r2SCAN+rVV10 predicts that an unsupported (-101) nanosheet comprising 8 cationic layers of m-HfO2 (P21/c) (under -1.5% biaxial strain, clean surfaces) (remark: not checked against measurements) has a bulk stress σ_xx at the same strain (x along the 5.11 Å in-plane cell edge, tension positive) of -5.49 GPa, a σ_yy of the identically strained bulk (in-plane y ⊥ 5.11 Å lattice vector, tensile > 0) of -6.01 GPa, an absolute off-diagonal in-plane stress σ_xy of the equally strained bulk crystal (x ∥ 5.11 Å lattice vector) of 0.03 GPa, a surface excess stress parallel to the cell edge of length 5.11 Å (positive values indicate tension) of 0.98 N/m, a tension-positive surface stress at right angles to the cell's 5.11 Å side of 5.87 N/m and a magnitude of the surface stress f_xy (x along the 5.11 Å cell edge) of 0.00 N/m.